| compound | system | theory | remark | coverage-induced shift of the transition-state energy from its clean-surface value, both relative to the gas phase [eV] |
|---|---|---|---|---|
| reaction Ni(CH2CHCH2)(Cp)* → Ni(Cp)* + CH2CHCH2* on Al/Ni-terminated NiAl(110) precovered with 5.3 CH3 per nm² | 0.94 nm² cell | RPBE//rev-vdW-DF2 | DFT didn't follow the whole path; the clean surface's value is doubtful; it binds differently on the clean surface | 0.06 |
| reaction Rh(acac)(cod)* → Rh(CH3C(O)CHC(CH2)O)(cod)* + H* on Rh(211) precovered with 7.9 O per nm² | 1.78 nm² cell, acac: acetylacetonate, cod: 1,5-cyclooctadiene | rev-vdW-DF2 | this method missed its lab check on clean surfaces' barriers; the clean surface was searched harder than the layer; it binds differently on the clean surface | 2.86 |